Calculated properties

Task: estimate the TASK on r²SCAN geometries result for silicon-doped cubic BN (space group F-43m), 6.25% N-site substitution, 5.3×10²¹ cm⁻³ (periodic impurity array (q = 0), undoped r2SCAN latt. params., site sym. -43m, w/o SOC) (remark: not checked against measurements; another form is close in energy, and other methods may prefer it; its carriers are neither clearly free nor bound; the valence band edge is ill-defined).
Answer: computed mean energy of the majority-spin Si p level in the gap (above the valence band edge) 1.28 eV, computed bottom of the majority-spin Si p level in the gap (above the valence band edge) 0.96 eV, computed top of the majority-spin Si p level in the gap (above the valence band edge) 1.62 eV, filling of the majority-spin Si p level in the gap 100 % and share on Si of the majority-spin Si p level in the gap 28 %